[r²SCAN+rVV10] clean (110) surface of molybdenum, surface Mo atom (bonded to 10 Mo, and to Cl of the adsorbate; level with the adsorbate-free surface's top heavy atom; one of 7 alike) beside the adsorbed product of the step WCl5 → WCl4* + Cl*, surface coverage 0.89 nm⁻² (remark: the product may have lower forms): shortest Mo–Mo bond length = 2.64 Å, maximum bond distance r_max(Mo–Mo) = 3.16 Å, Mo–Cl bond length to the adsorbate = 2.79 Å